Formula, Space group, Functional, Result
orthorhombic Zn3TeS2, Fdd2, perturbation theory (r²SCAN), "electronic permittivity, as AMSET was given it 6.3"
Gd2Ge2O7, P1, r2SCAN meta-GGA, shear modulus 48 GPa; Young's modulus 126 GPa